{"compound": "uncovered (111) face of platinum", "system": "surface Pt atom (bonded to H and 9 Pt; level with the adsorbate-free surface's top heavy atom; one of 2 alike) beside reacted SiHMe3 (split into C3H9Si (on Pt) and H (on Pt)), coverage 0.94 × 10¹⁴ cm⁻²", "method": "r2SCAN on r2SCAN+rVV10 geometries", "remark": "other products may be lower", "Bader charge of Pt (ground state) [e]": -0.04, "Bader charge of Pt (with the core hole, counting its charge) [e]": 0.02}